Calculated properties

DFT (PBEsol) gives GaB2Al3P6 (space group P31m, trigonal) (lattice parameters set to GaB2Al3As6 values) a calculated smallest direct gap of 0.932 eV.

r²SCAN+rVV10+SOC gives niobium molybdenum sulfide (NbMoS4) (space group Cm, monoclinic) (lattice parameters set to NbMoSe4 values) a density of states within about 0.2 eV of the Fermi level of 0.369 states/eV per atom.

DFT (PBEsol) gives theta-Al2O3 (space group C2/m) (+4.5% uniaxial strain along [010]) a calculated band gap of 4.13 eV. In the lab, unstrained Al2O3 (θ, C2/m) shows a band gap of 7.4 eV.

SCAN gives a sheet of HfPtS2Se2 a hole mass (harmonic mean over directions) of 0.344 m_e.